DFT results

* Cd6S5Se (space group P1), P substituting for S (site 5 of 5), 1 in 10: r2SCAN+D4 (remark: doubtful: the moment doesn't fit the electron count, so bands are partly filled on this k-mesh) calculated largest energy gap near the Fermi level 1.179 eV, calculated highest occupied to lowest unoccupied eigenvalue gap 0.000 eV
* AgInSSe (space group I212121): hybrid DFT (HSE06) calculated largest energy gap near the Fermi level 1.220 eV, calculated highest occupied to lowest unoccupied eigenvalue gap 1.220 eV
* monoclinic Li$_3$LaAt$_6$ (space group C2), neutral At monovacancy (V$_{At}$) (site 3 of 3), periodic cell with 30 atoms: hybrid DFT (HSE06) calculated largest energy gap near the Fermi level 2.662 eV, calculated highest occupied to lowest unoccupied eigenvalue gap 0.839 eV, total spin magnetic moment of the cell 1 μ_B, max. atomic spin moment m$_s$ 0.296 μ_B
* monoclinic Ra$_2$CdBi$_2$ (space group C2/c), Li substitutional on Cd (Li$_{Cd}$), 1 out of 6: hybrid DFT (HSE06) calculated largest energy gap near the Fermi level 0.570 eV, calculated highest occupied to lowest unoccupied eigenvalue gap 0.000 eV
* monoclinic Pb$_2$HfTiO$_6$ (space group Cm), neutral Pb monovacancy (V$_{Pb}$) (site 2 of 2), periodic cell with 30 atoms: rSCAN calculated largest energy gap near the Fermi level 3.085 eV, calculated highest occupied to lowest unoccupied eigenvalue gap 0.000 eV
* triclinic Ga$_4$TiO$_8$ (space group P-1): DFT (r2SCAN) calculated largest energy gap near the Fermi level 2.978 eV, calculated highest occupied to lowest unoccupied eigenvalue gap 2.978 eV
* orthorhombic CoAsO$_4$ (space group Imma), Mo substitutional on As (Mo$_{As}$), 1 out of 4: DFT (r2SCAN) calculated largest energy gap near the Fermi level 0.829 eV, calculated highest occupied to lowest unoccupied eigenvalue gap 0.829 eV
* monoclinic Cd$_4$Hg$_3$ZnS$_8$ (space group Pm): PBE0 calculated largest energy gap near the Fermi level 2.008 eV, calculated highest occupied to lowest unoccupied eigenvalue gap 2.008 eV
* tetragonal Rb$_5$AgO$_2$Te (space group P4/mmm), neutral Ag monovacancy (V$_{Ag}$), periodic cell with 36 atoms: hybrid DFT (HSE06) (remark: doubtful) calculated largest energy gap near the Fermi level 0.802 eV
* orthorhombic GaAlPAs (space group Pmm2), Te substitutional on As (Te$_{As}$), Te doping level: 25%: hybrid DFT (HSE06) calculated largest energy gap near the Fermi level 1.232 eV, calculated highest occupied to lowest unoccupied eigenvalue gap 0.000 eV
* Cs2TeCl4I2 (space group I4/m): DFT (PBEsol) calculated largest energy gap near the Fermi level 1.667 eV, calculated highest occupied to lowest unoccupied eigenvalue gap 1.667 eV
* InGa4AlSb6 (space group Cm): hybrid DFT (HSE06) calculated largest energy gap near the Fermi level 0.857 eV, calculated highest occupied to lowest unoccupied eigenvalue gap 0.857 eV